| crystal | symmetry | case | method | remark | result |
|---|---|---|---|---|---|
| (11-20) RbPbTlBr6 surface | P312 | 3.8 Å film | HSE06 | - | E_vac − E_CBM 4.09 eV |
| (001) cubic calcium hexafluorozirconate surface | Fm-3m | 4.3 Å film | HSE06 | - | surface energy per unit area 0.37 J/m2 |
| Al8P2As3Sb3 | Cm | tellurium substitutional on antimony (Te_Sb) (site 1 of 3), 1 in 12 | HSE06 | doubtful: it includes the strain energy of another functional's geometry | ΔE_sub 0.49 eV |
| SrRu2GeAs | I4mm | (100) surface, 8.5 Å film | LDA | - | average DOS within approximately ±0.2 eV of the Fermi level 0.831 states/eV per atom |